First-principles data

non-crystalline InGaZnO4 formed by cooling at 270 kelvin per picosecond, O atom (bonded to 2 Ga and 1 Zn; 3.09 Å from the defect) at interstitial H (charge +1; as a hydroxyl; nearest metals Zn at 2.3 Å, Zn at 2.4 Å, Ga at 2.5 Å, Ga at 2.8 Å and In at 3.2 Å) by LAK on r2SCAN geometries (remark: such values missed their lab check; a learned potential made the glass) → oxygen-17 quadrupolar coupling C_Q 4.25 MHz